Simulation summary

double perovskite UMgBa2O6, neutral V_Ba, μ_Ba at the Ba-rich limit / r²SCAN / E_f (unrelaxed) 10.07 eV / ΔM_tot 2 μ_B
scandium tungsten oxide Sc2WO6 in P42/mnm, neutral V_O, 4f position, fractional coordinates 0.29, 0.29, 0, O-rich chemical potential / r²SCAN / E_f (unrelaxed) 6.80 eV / ΔM_tot 2 μ_B
Ca2FeAlPO3 in P4/nmm, neutral O vacancy, site 4f at 0.75 0.25 0.29, O-rich / r²SCAN / E_f (unrelaxed) 6.62 eV / ΔM_tot 0.1 μ_B
calcium nickel oxide CaNi7O12 in Im-3, neutral V_Ca, μ_Ca at the Ca-rich limit / r2SCAN+U / E_f (unrelaxed) 10.34 eV / ΔM_tot -2 μ_B